1. alpha-aluminum(III) oxide (space group No. 167), (Mg_Al + Cl_O) complex, charge 0, atom: Mg with 5 O at 1.87 to 2.21 Å and 1 Cl at 2.29 Å, part of the defect: PBEsol ΔSCF on r²SCAN geometries (remark: such values missed their lab check, which had only other elements; the frozen core may make Mg's shifts 10 to 20% too large) ΔEB(Mg 2p) relative to Mg_Al (q = -1) 0.72 eV
2. Cu2O (space group Pn-3m), Mg on Cu's site next to Mg on Cu's site, charge +2, atom: Mg with 4 O at 2.00 to 2.03 Å, part of the defect: HSE06 ΔSCF on r²SCAN geometries (remark: such values missed their lab check, which had only other elements; the frozen core may make Mg's shifts 10 to 20% too large) ΔEB(Mg 2p) relative to Mg_Cu (q = +1) 0.88 eV
3. MgO (space group Fm-3m), Pt on Mg's site, charge +2, atom: Mg with 6 O at 2.05 to 2.14 Å, 3.0 Å from the defect: HSE06 ΔSCF on r²SCAN geometries (remark: such values missed their lab check, which had only other elements; the frozen core may make Mg's shifts 10 to 20% too large) Mg 2p BE shift vs. pristine crystal 0.83 eV
4. h-BN (space group P63/mmc), Mg on B's site next to Si on B's site, at the measured lattice, charge 0, atom: Mg with 4 N at 1.89 to 2.30 Å, part of the defect: PBEsol ΔSCF on r²SCAN geometries (remark: such values missed their lab check, which had only other elements; the frozen core may make Mg's shifts 10 to 20% too large) ΔEB(Mg 2p) relative to Mg_B (q = -1) 1.42 eV
5. zinc blende gallium monophosphide (space group No. 216), (S_P + Mg_Ga) complex, charge 0, atom: Mg with 3 P at 2.45 Å and 1 S at 2.47 Å, part of the defect: r²SCAN ΔSCF (remark: such values missed their lab check, which had only other elements; one k-point can split like atoms by about 0.3 eV; the frozen core may make Mg's shifts 10 to 20% too large) ΔEB(Mg 2p) relative to Mg_Ga (q = -1) 0.79 eV, Mg 2p initial-state CLS vs. Mg_Ga (q = -1) 0.71 eV, Mg 2p XPS shift due to final-state effects (referenced to magnesium substituting for gallium in the -1 charge state) 0.08 eV
6. C-type scandium sesquioxide, (Zr_Sc + Mg_Sc) complex, charge 0, on the Sc site with 6 O at 2.12 Å and the Sc site with 6 O at 2.08 to 2.16 Å, atom: Mg with 6 O at 2.09 to 2.17 Å, part of the defect: HSE06 ΔSCF on r²SCAN geometries (remark: such values missed their lab check, which had only other elements; the frozen core may make Mg's shifts 10 to 20% too large) ΔEB(Mg 2p) relative to Mg_Sc (q = -1) 0.34 eV
7. beta-Ga2O3 (space group C2/m), Mg on Ga's site next to S on O's site, charge +3, on the O site with 3 Ga at 1.84 to 1.94 Å and the Ga site with 6 O at 1.94 to 2.07 Å, atom: Mg with 5 O at 1.93 to 2.20 Å and 1 S at 2.50 Å, part of the defect: PBEsol ΔSCF on r²SCAN geometries (remark: such values missed their lab check, which had only other elements; the frozen core may make Mg's shifts 10 to 20% too large) ΔEB(Mg 2p) relative to Mg_Ga (q = -1) 2.02 eV
8. 4H-carborundum, (Si_C + Mg_Si) complex, 4H polytype, charge 0, on the Si site with 4 C at 1.88 to 1.89 Å and the C site with 4 Si at 1.89 Å, atom: Mg with 4 C at 2.02 to 2.25 Å and 4 Si at 2.44 to 2.55 Å, part of the defect: PBEsol ΔSCF on r²SCAN geometries (remark: such values missed their lab check, which had only other elements; the frozen core may make Mg's shifts 10 to 20% too large) ΔEB(Mg 2p) relative to Mg_Si (q = -2) 1.41 eV